First-principles data

When W3Re2B4C3 (space group P3m1, #156) is calculated with DFT (r2SCAN), the volume is 9.8 Å^3/atom. We ran DFT (r2SCAN) on SrIrO4 (space group P2/c, #13) and found that its volume is 14.1 Å^3/atom. We ran DFT (r2SCAN) on TaSi2N4 (space group P6_3/mmc, #194) and found that its volume is 10.8 Å^3/atom. When Ni5Si11 (space group Im-3m, #229) (no spin) is calculated with DFT (r2SCAN), the volume is 13.2 Å^3/atom. When LaNi2NO5 (space group P1, #1) is calculated with r2SCAN+U, the volume is 12.5 Å^3/atom. When Ta7BiP (space group Pmmm, #47) is calculated with r2SCAN+rVV10, the volume is 17.6 Å^3/atom. We ran DFT (r2SCAN) on Ba3MnGe4Sb2 (space group Cmcm, #63) and found that its volume is 29.5 Å^3/atom. When Pt2TiO6 (space group P2/m, #10) is calculated with hybrid DFT (HSE06), the volume is 10.5 Å^3/atom.